{"compound": "Zn2InSn2", "space_group": "I4/mmm", "method": "PET-OMAD-S (machine-learned potential)", "lowest zone-center optical phonon frequency (negative if imaginary) [1/cm]": 58.28}
{"compound": "Cs3PbSb3", "space_group": "Cm", "method": "MACE-MPA-0 (machine-learned potential)", "lowest zone-center optical phonon frequency (negative if imaginary) [1/cm]": 31.42}